{"compound": "gas-phase dissociative electron attachment e⁻ + BMe(OMe) → BMe + OCH3⁻", "method": "CCSD(T)//ωB97X-D3(BJ)", "remark": "not checked against measurements", "thermochemical threshold energy at 0 K [eV]": 3.06}